[PBE with spin-orbit coupling in second variation] cesium silver manganese telluride (Cs2AgMnTe4) in I-4m2, #119: orbital moment at the site with the largest magnetic moment (PBE) = 0.048 μ_B
[PBE with spin-orbit coupling in second variation] Mn4Rh in I4/m: orbital moment at the site with the largest magnetic moment (PBE) = 0.019 μ_B
[PBE with spin-orbit coupling in second variation] L10 FeNi in P4/mmm, #123: orbital moment at the site with the largest magnetic moment (PBE) = 0.048 μ_B
[PBE with spin-orbit coupling in second variation] K2AuCrF6 in P-3m1: orbital moment at the site with the largest magnetic moment (PBE) = -0.028 μ_B